{"formula": "CaLaSi2(001)", "sg": "Cmcm", "case": "13.1 Å thick film", "xc": "DFT-HSE06", "calculated electronic band gap [eV]": 0.00}
{"formula": "Ni8InSn2(001)", "sg": "Immm", "case": "5.5 Å thick film", "xc": "DFT (LDA)", "calculated electronic band gap [eV]": 0.00}
{"formula": "La2AlSi(010)", "sg": "P2_1/m", "case": "12.2 Å thick film", "xc": "DFT-HSE06", "calculated electronic band gap [eV]": 0.00}
{"formula": "ScS3", "sg": "P21/m", "xc": "OFR2", "calculated electronic band gap [eV]": 0.00}
{"formula": "EuHfS3", "sg": "Pnma", "xc": "DFT-r2SCAN", "remark": "doubtful: so small a gap may close between the k-points", "calculated electronic band gap [eV]": 0.05}
{"formula": "Sr2SiO4", "sg": "Fddd", "case": "(010) surface, 5.1 Å film", "xc": "HISS", "calculated electronic band gap [eV]": 4.79}
{"formula": "ZnSn3O4", "case": "isolated sheet", "xc": "HSEsol", "calculated electronic band gap [eV]": 1.48}
{"formula": "TlCl(001)", "sg": "Fm-3m", "case": "12.7 Å thick film", "xc": "GW (G₀W₀@PBE)", "calculated electronic band gap [eV]": 4.93, "expt.": "bulk TlCl (cubic, Pm-3m): band gap = 3.2 eV"}